Simulation summary

With r2SCAN, we obtain for Zn4Au8Sc [I4/mmm] an unscreened Drude plasma energy of 5.51 eV, a lowest principal unscreened plasma frequency of 5.30 eV, a Q_LSP (−ε′/ε″) at 633 nm of 1.0, a percentage of solar radiation absorbed by an opaque slab of 27 %, a VLT (10 nm film) of 26 % and a width of the hyperbolic region of 0.00 eV.
Calculations on Bi2InSr2 [Cmc2_1] with r2SCAN+rVV10 yield an unscreened Drude plasma energy of 2.75 eV, a lowest principal unscreened plasma frequency of 0.74 eV, an energy of the lowest-lying plasmon of 11.01 eV, a percentage of solar radiation absorbed by an opaque slab of 55 %, a VLT (10 nm film) of 25 % and a width of the hyperbolic region of 0.48 eV.
With r2SCAN, we obtain for GaAgMg4 [C2/m] an unscreened Drude plasma energy of 7.42 eV, a lowest principal unscreened plasma frequency of 7.18 eV, an energy of the lowest-lying plasmon of 11.24 eV, a Q_LSP (−ε′/ε″) at 633 nm of 1.6, a percentage of solar radiation absorbed by an opaque slab of 17 % and a VLT (10 nm film) of 18 %.
With r2SCAN, we obtain for Y3P2Te [P-3m1] an unscreened Drude plasma energy of 3.38 eV, a lowest principal unscreened plasma frequency of 1.71 eV, an energy of the lowest-lying plasmon of 16.30 eV, an interband absorption edge of 0.68 eV, a percentage of solar radiation absorbed by an opaque slab of 64 % and a VLT (10 nm film) of 60 %.
Calculations on GaPtCoMn [F-43m] with r2SCAN yield an unscreened Drude plasma energy of 5.64 eV, an energy of the lowest-lying plasmon of 14.85 eV, a percentage of solar radiation absorbed by an opaque slab of 48 %, a VLT (10 nm film) of 24 % and a mean imaginary dielectric constant ε₂ due to interband transitions at wavelengths of 800 to 2500 nm of 8.5.
Calculations on AgNi8La3 [R3m] with r2SCAN yield an unscreened Drude plasma energy of 1.89 eV, a lowest principal unscreened plasma frequency of 1.74 eV, an energy of the lowest-lying plasmon of 11.44 eV, a percentage of solar radiation absorbed by an opaque slab of 41 %, a VLT (10 nm film) of 20 % and a width of the hyperbolic region of 0.00 eV.
Calculations on Zn6PtSr [P4/mmm] with r2SCAN yield an unscreened Drude plasma energy of 5.73 eV, a lowest principal unscreened plasma frequency of 5.04 eV, an energy of the lowest-lying plasmon of 11.40 eV, a Q_LSP (−ε′/ε″) at 633 nm of 1.3, a percentage of solar radiation absorbed by an opaque slab of 25 % and a VLT (10 nm film) of 31 %.
With r2SCAN, we obtain for Cr2MoV [P4/mmm] an unscreened Drude plasma energy of 6.03 eV, a lowest principal unscreened plasma frequency of 5.96 eV, an energy of the lowest-lying plasmon of 10.80 eV, a percentage of solar radiation absorbed by an opaque slab of 40 %, a VLT (10 nm film) of 11 % and a width of the hyperbolic region of 0.00 eV.